Calculated properties

| formula | symmetry | theory | density [g/cm³] | mean distance to the nearest neighbour [Å] | lattice constant a [Å] | lattice constant c [Å] | mean distance from the Cd site to its 6 nearest neighbours [Å] |
|---|---|---|---|---|---|---|---|
| Cd2SnS2Te | I4/mmm | DFT-r2SCAN | 6.007 | 2.674 | 4.210 | 16.70 | 2.904 |